First-principles data

S₃SeW₂ in P2/m, No. 10 was studied in LDA (remark: doubtful: it includes the strain energy of another functional's geometry), where its total energy with respect to the Pmm2-ordered phase equals -1.216 meV atom⁻¹.